DFT results

With DFT-LDA, we obtain for the (001) surface of Li4NH in I4_1/a, tetragonal (9.8 Å thick film) an electron affinity (EA) of 1.7 eV.
With PBE+D3(BJ), we obtain for the (100) surface of ordered Mg0.25Zn0.75S in Pmn2_1, orthorhombic (9.6 Å thick film) an electron affinity (EA) of 2.9 eV.
With r2SCAN meta-GGA, we obtain for the (100) surface of Cd5S4Se in Imm2 (8.3 Å film) an electron affinity (EA) of 4.1 eV.
Calculations on a sheet of Bi2InSbTe6 with HSE03 (remark: doubtful) yield an electron affinity (EA) of 4.9 eV.